compound & space group & system & method & remark & formation energy [eV] \\
\hline
Cd₂Zn₆S₇Se & No. 156 & neutral Cd-site vacancy (next to 3 S and 1 Se), 48-atom cell, from the pure elements & SevenNet-0 (machine-learned potential) & - & 2.6 \\
Ga₄Se₃S & No. 44 & neutral Se-site vacancy (site 1 of 3), 32-atom cell, from the pure elements & LDA & doubtful: it includes the strain energy of another functional's geometry & 3.1 \\